DFT results

At the r2SCAN on HSE06 geometries level, W on Hf's site next to a vacancy of Hf in HfZrO4 (Pc) (polar orthorhombic phase, Hf and Zr in alternate (001) planes, charge -1, spin 1/2, about C1 symmetry, nucleus: O with 1 Hf at 2.12 Å, 1 Zr at 2.15 Å and 1 O at 2.23 Å, with the most spin) (remark: this charge is never the stable one; in a test radical the isotropic part was over 25% off the all-electron value) shows a ¹⁷O A_iso of -94.0 MHz and a ¹⁷O anisotropic HFCC A_aniso (A∥ = A_iso + 2A_aniso) of -121 MHz. According to r2SCAN on HSE06 geometries, a Ca substitutional on Y complexed with an O monovacancy in bixbyite Y2O3 (charge 0, spin 1/2, on the Y site with 6 O at a mean 2.28 Å, about C1 symmetry, nucleus: O with 4 Y at 2.25 to 2.32 Å, 4.54 Å from the atom with the most spin) (remark: in a test radical the isotropic part was over 25% off the all-electron value) has a ¹⁷O A_iso of -10.6 MHz and a ¹⁷O anisotropic HFCC A_aniso (A∥ = A_iso + 2A_aniso) of -2.71 MHz. According to HSE06, a N substitutional on O complexed with a Nb substitutional on Zr in monoclinic ZrO2 (charge +1, spin 1/2, on the O site with 3 Zr at a mean 2.09 Å, about C1 symmetry, nucleus: O with 3 Zr at 2.06 to 2.15 Å, 2.82 Å from the atom with the most spin) (remark: this charge is never the stable one) has a ¹⁷O A_iso of -5.14 MHz, a ¹⁷O anisotropic HFCC A_aniso (A∥ = A_iso + 2A_aniso) of -3.72 MHz, a ¹⁷O NQCC of 0.58 MHz, an EFG asymmetry parameter η of 0.86, a Voronoi spin population of the atom of 0.021 electrons and a s-orbital spin population in the atom's PAW sphere of 0.001 electrons. According to r2SCAN on HSE06 geometries, a Ca substitutional on Al complexed with a F substitutional on O in alpha-Al2O3 (R-3c) (charge -1, spin 1/2, about C1 symmetry, nucleus: O with 4 Al at 1.86 to 2.02 Å, 2.02 Å from the atom with the most spin) (remark: this charge is never the stable one; in a test radical the isotropic part was over 25% off the all-electron value) has a ¹⁷O A_iso of -62.0 MHz and a ¹⁷O anisotropic HFCC A_aniso (A∥ = A_iso + 2A_aniso) of -4.81 MHz. According to r2SCAN on HSE06 geometries, an Al substitutional on Si complexed with an O monovacancy in ZrSiO4 (I41/amd) (charge +2, spin 1/2, about C1 symmetry, nucleus: O with 1 Si at 1.62 Å and 2 Zr at 2.14 to 2.28 Å, 2.61 Å from the atom with the most spin) (remark: in a test radical the isotropic part was over 25% off the all-electron value) has a ¹⁷O A_iso of -12.2 MHz and a ¹⁷O anisotropic HFCC A_aniso (A∥ = A_iso + 2A_aniso) of -6.70 MHz. At the r2SCAN on HSE06 geometries level, an In substitutional on Ga complexed with a Ga monovacancy in β-Ga2O3 (C2/m) (charge -1, spin 1, on the Ga site with 4 O at a mean 1.84 Å and the Ga site with 6 O at a mean 2.00 Å, about Cs symmetry, nucleus: O with 2 Ga at 1.97 to 1.98 Å, 7.45 Å from the atom with the most spin) (remark: in a test radical the isotropic part was over 25% off the all-electron value) shows a ¹⁷O A_iso of -51.1 MHz and a ¹⁷O anisotropic HFCC A_aniso (A∥ = A_iso + 2A_aniso) of -64.9 MHz. According to r2SCAN on HSE06 geometries, Rh on Ti's site in tetragonal SrTiO3 (I4/mcm) (charge +1, spin 1, about C1 symmetry, nucleus: O with 1 Rh at 1.95 Å, 1 Ti at 2.02 Å and 3 Sr at 2.69 to 2.77 Å, 1.95 Å from the atom with the most spin, mean of 2 alike) (remark: some of the distortion may be the host's own; in a test radical the isotropic part was over 25% off the all-electron value) has a ¹⁷O A_iso of -3.39 MHz and a ¹⁷O anisotropic HFCC A_aniso (A∥ = A_iso + 2A_aniso) of -5.41 MHz. At the r2SCAN on HSE06 geometries level, a Si-on-Hf antisite defect complexed with H at an interstitial site in hafnon (HfSiO4) (charge 0, spin 1/2, about C1 symmetry, nucleus: O with 1 H at 0.98 Å, 1 Si at 1.64 Å and 1 Hf at 2.28 Å, 2.87 Å from the atom with the most spin) (remark: this charge is never the stable one; in a test radical the isotropic part was over 25% off the all-electron value) shows a ¹⁷O A_iso of -41.9 MHz and a ¹⁷O anisotropic HFCC A_aniso (A∥ = A_iso + 2A_aniso) of -5.12 MHz.